Task: estimate the HSE06 hybrid DFT result for Ba4C7 (I-42d).
Answer: computed direct gap E_g^dir 1.49 eV